{"compound": "orthorhombic Sc3Te4", "space_group": "Pbam", "system": "neutral Te self-interstitial, 28-atom cell", "method": "HSE12s", "density of states N(E) averaged over approximately E_F ± 0.4 eV [states/eV per atom]": 0.198}
{"compound": "orthorhombic MgVO3", "space_group": "Cmcm", "system": "Si atom occupying a Mg lattice site, 1 in 6", "method": "HSE06", "remark": "doubtful", "theoretical max. energy gap near E_F [eV]": 1.192}
{"compound": "chalcopyrite ZnSiP2", "system": "Co atom occupying a Zn lattice site, 1 in 8", "method": "AM05", "total spin moment per cell [Bohr magnetons]": 3, "maximum spin magnetic moment on a single atom [Bohr magnetons]": 1.977}
{"compound": "hexagonal NbAu2", "space_group": "P6/mmm", "system": "Y atom occupying a Nb lattice site, 1 in 9", "method": "r2SCAN", "remark": "doubtful", "substitution energy E_sub [eV]": -1.92}
{"compound": "tetragonal Ca2Au4AgGa3", "space_group": "P-4m2", "system": "neutral Ga self-interstitial, 30-atom cell", "method": "r2SCAN", "density of states N(E) averaged over approximately E_F ± 0.4 eV [states/eV per atom]": 0.367}
{"compound": "monoclinic NaYPO4F", "space_group": "C2/m", "method": "HSE06", "theoretical max. energy gap near E_F [eV]": 7.487, "theoretical HOMO-LUMO energy gap ΔE_HL [eV]": 7.487}
{"compound": "monoclinic NaZr2TiF11", "space_group": "C2/m", "system": "O atom occupying a F lattice site (site 1 of 5), 1 in 22", "method": "PBEsol", "density of states N(E) averaged over approximately E_F ± 0.4 eV [states/eV per atom]": 0.264, "spin polarization near the Fermi level [%]": 98.35, "total spin moment per cell [Bohr magnetons]": 3, "maximum spin magnetic moment on a single atom [Bohr magnetons]": 1.055}
{"compound": "ScPd14Au", "space_group": "P4/mmm", "system": "neutral Pd vacancy (site 3 of 5), 32-atom cell", "method": "LDA", "density of states N(E) averaged over approximately E_F ± 0.4 eV [states/eV per atom]": 1.365}
{"compound": "triclinic Ba6Cu3Al2Ga19", "space_group": "P1", "system": "close pair", "method": "rev-vdW-DF2", "remark": "doubtful: it includes the strain energy of another functional's geometry", "binding energy E_b of the defect pair (negative for attraction) [eV]": 0.141}
{"compound": "gunningite (H2ZnSO5)", "system": "neutral O-site vacancy (next to 1 H and 1 S), 36-atom cell, from the pure elements", "method": "MACE-MPA-0 (machine-learned potential)", "formation energy E_f [eV]": 2.95}
{"compound": "Ga2AlNP2", "space_group": "Cm", "system": "Zn substituting for Ga (site 1 of 4), 1 in 12", "method": "r2SCAN", "theoretical max. energy gap near E_F [eV]": 0.334, "theoretical HOMO-LUMO energy gap ΔE_HL [eV]": 0.000}
{"compound": "tetragonal AgZnPO4", "space_group": "I-4", "system": "Sb atom occupying a P lattice site, 1 in 5", "method": "HSE06", "remark": "doubtful: it includes the strain energy of another functional's geometry", "substitution energy E_sub [eV]": 5.52}
{"compound": "PbO2", "system": "(110)-oriented film, about 9 Å thick, with Se for the outermost O", "method": "PBEsol", "E_vac − E_VBM [eV]": 6.32}
{"compound": "tetragonal ordered Zr0.5Ti1.5Ge", "space_group": "I4mm", "system": "(1 0 0) face, 5.6 Å film", "method": "r2SCAN", "vacuum work function [eV]": 3.76}
{"compound": "cubic ScZr3S", "space_group": "Pm-3m", "method": "PBEsol", "density of states N(E) averaged over approximately E_F ± 0.4 eV [states/eV per atom]": 0.928, "shear modulus (VRH average) [GPa]": 58.14, "polycrystalline Young's modulus (Hill) [GPa]": 148.3, "single-crystal elastic constant C11 [GPa]": 245.3, "single-crystal elastic constant C12 [GPa]": 42.16, "single-crystal elastic constant C44 [GPa]": 39.31}
{"compound": "Au6AgSn8", "space_group": "R-3", "method": "HSE06", "theoretical E_gap [eV]": 0.00}
{"compound": "cubic TiCo", "space_group": "Pm-3m", "system": "Ge atom occupying a Co lattice site, 1 in 16", "method": "PBEsol", "remark": "doubtful", "density of states N(E) averaged over approximately E_F ± 0.4 eV [states/eV per atom]": 1.116, "spin polarization near the Fermi level [%]": 6.75, "total spin moment per cell [Bohr magnetons]": 9.599, "maximum spin magnetic moment on a single atom [Bohr magnetons]": 0.818}
{"compound": "tetragonal Hf4Mn", "space_group": "I4/m", "system": "Zr atom occupying a Hf lattice site, 1 in 20", "method": "r2SCAN", "density of states N(E) averaged over approximately E_F ± 0.4 eV [states/eV per atom]": 0.904}
{"compound": "Ti4Ir2Ru", "space_group": "P-1", "method": "PET-OMat-S (machine-learned potential)", "V/N [Å³ per atom]": 15.0}
{"compound": "orthorhombic MgHg3Se2Te2", "space_group": "Pmm2", "system": "neutral antisite Te on the Hg sublattice (next to 4 Se), 32-atom cell", "method": "r2SCAN", "mean outward relaxation of the nearest neighbours around the defect [Å]": 0.152, "maximum host-atom displacement Δr_max [Å]": 0.332}
{"compound": "Ti5VGa6", "space_group": "Immm", "system": "(001) surface, 11.7 Å film", "method": "r²SCAN+D3(BJ)-ATM", "vacuum work function [eV]": 4.07}
{"compound": "triclinic Ge3STe2", "space_group": "P1", "system": "neutral Te-site vacancy (site 2 of 4), 48-atom cell", "method": "HSE06", "theoretical max. energy gap near E_F [eV]": 0.366, "theoretical HOMO-LUMO energy gap ΔE_HL [eV]": 0.000}
{"compound": "orthorhombic YNi3Zn2", "space_group": "Cmmm", "system": "neutral Y self-interstitial, 36-atom cell", "method": "HSE06", "density of states N(E) averaged over approximately E_F ± 0.4 eV [states/eV per atom]": 0.444}
{"compound": "tetragonal Hf2Co2Au", "space_group": "P4/mbm", "system": "(1 0 0) face, 3.5 Å film", "method": "HLE17", "density of states N(E) averaged over approximately E_F ± 0.2 eV [states/eV per atom]": 0.668, "maximum spin magnetic moment on a single atom [Bohr magnetons]": 1.408}